Calculated properties

formula, symmetry, method, theoretical direct band gap [eV]
tetragonal YLaO2Te, I4mm, r2SCAN+rVV10, 2.719
orthorhombic ordered Mg0.75Cd0.25F2, Cmmm, HSE06@PBE, 7.467